At the rev-vdW-DF2 with spin-orbit coupling level, a 6-layer stack of BN in Ab Bc Ab Ca Ab Bc stacking (stacking sequence read from the bottom up, capital letters denote anions) (remark: not checked against measurements) shows a mean electrostatic potential at layer 2's atoms minus layer 1's (from the bottom) of 157.1 mV, a mean electrostatic potential at layer 3's atoms minus layer 2's (from the bottom) of -133.9 mV, a mean electrostatic potential at layer 4's atoms minus layer 3's (from the bottom) of -136.7 mV, a mean electrostatic potential at layer 5's atoms minus layer 4's (from the bottom) of 134.8 mV and a mean electrostatic potential at layer 6's atoms minus layer 5's (from the bottom) of 108.0 mV.